Q: What does r2SCAN+rVV10 give for a freestanding Hf0.5Zr0.5O2 membrane with (101) faces and 8 cation layers, derived from the polar oIII polymorph (Pca2_1) (polar axis c, Hf and Zr in alternate planes, with 1 × (3 O replaced by 2 N) on each face per 37 Å² cell, faces named by its polarization as cut) (remark: not checked against measurements; the film left that phase as it relaxed, and what it became depends on the search)?
A: The change from the bulk in the spacing between cation layers 1 and 2 (counted from the polarization's positive face) is -18.9 %, the change from the bulk in the spacing between cation layers 2 and 3 (counted from the polarization's positive face) is 6.6 %, the change from the bulk in the spacing between cation layers 3 and 4 (counted from the polarization's positive face) is 6.1 %, the change from the bulk in the spacing between cation layers 4 and 5 (counted from the polarization's positive face) is 6.1 %, the change from the bulk in the spacing between cation layers 5 and 6 (counted from the polarization's positive face) is 6.4 % and the change from the bulk in the spacing between cation layers 6 and 7 (counted from the polarization's positive face) is 6.4 %.

Task: estimate the r2SCAN+rVV10 result for a slab model of the cubic HfO2 (111) surface (Fm-3m, free-standing, 5 cation layers) (4 H2O adsorbed on each surface per 44 Å² cell) (remark: not checked against measurements; the film left that phase as it relaxed, and what it became depends on the search).
Answer: change from the bulk in the spacing between cation layers 1 and 2 (counted from the surface, mean of both faces) 4.6 % and change from the bulk in the spacing between cation layers 2 and 3 (counted from the surface, mean of both faces) 3.5 %